Within PBEsol, Co3Zn3C [Fd-3m] is found to have a bulk modulus of 210 GPa.
ReMnC [P63mc] was studied in r²SCAN, where its bulk modulus equals 225 GPa.